First-principles data

Na₃BO₃ (R3̄c, rhombohedral) by G0W0 from r2SCAN → calculated G₀W₀ quasiparticle band gap 5.95 eV
Ga₂GeS₂ (P3̄m1, trigonal), (011̄4)-oriented surface by r2SCAN+D4 (remark: perhaps lowered by a distortion) → specific surface energy 0.78 J/m²